Crystal, Symmetry, Case, Functional, Surface formation energy [J/m²]
BaIr2PdGa4, R-3m, "(11-20) surface, 4.3 Å film", SevenNet-l3i5 (machine-learned potential), 0.65